* orthorhombic Ag₂K₂GeSe₄(001) (Fddd, #70), 10.7 Å thick layer: DFT-HSE06 E_surf 0.16 J/m^2
* tetragonal In₄Ag₁₅Sb (P4/mmm, #123), neutral In vacancy (V_{In}) (site 2 of 2), 40-atom supercell: DFT-r2SCAN density of states N(E) averaged over approximately EF ± 0.4 eV 0.283 states/eV per atom
* monoclinic SnPd₂Te₃Se₃ (Cm, #8), neutral Te vacancy (V_{Te}) (5-fold site), 27-atom supercell: DFT-HSE06 density of states N(E) averaged over approximately EF ± 0.4 eV 0.355 states/eV per atom
* wurtz-stannite CdAg₂SiS₄, Zn replacing Ag (Zn_{Ag}), site fraction 1/8: DFT-PBEsol substitution energy E_sub 0.40 eV
* cubic ordered Sr₀.₇₅Ca₀.₂₅O (Pm-3m, #221), neutral Ca-on-Sr antisite defect (Ca_{Sr}), 32-atom supercell: DFT-HSE06 average outward displacement of the defect's nearest neighbors -0.066 Å, maximum host-atom displacement Δr_max 0.070 Å
* Au6Cu3Ga2 (P-1): TM (remark: doubtful: it includes the strain energy of another functional's geometry) ΔEf -0.09 eV/atom
* tetragonal Ni₁₄MnTa (P4/mmm, #123), neutral Ni vacancy (V_{Ni}) (site 2 of 5), 32-atom supercell: DFT-PBEsol density of states N(E) averaged over approximately EF ± 0.4 eV 1.338 states/eV per atom, spin polarization near EF -26.64 %, total spin magnetic moment of the cell 14.75 Bohr magnetons, maximum local spin moment 2.937 Bohr magnetons
* rhombohedral InNi₂La(10-10) (R-3m, #166), 7.7 Å thick layer: DFT-PBEsol E_surf 1.08 J/m^2
* monoclinic ordered In₀.₃Ga₀.₁Al₀.₆As₀.₆Sb₀.₄ (C2, #5): DFT-PBEsol volume per atom 26.8 Å3/atom
* SeS2 (P1), I substituting for S (site 1 of 4), 12.5% I: r2SCAN+D3(BJ) (remark: doubtful: the cells may differ in a second way, such as a distortion that only some of them made, so their differences needn't come from the stated change) doped-site bond distance d_avg, averaged over the 2 nearest neighbours 2.840 Å
* monoclinic Hg₂TeO₄ (P2/c, #13): r2SCAN+D3(BJ) volume per atom 18.8 Å3/atom
* rhombohedral SnSbAs₂ (R3m, #160), Pb replacing Sb (Pb_{Sb}), site fraction 1/7: rVV10 substitution energy E_sub -0.02 eV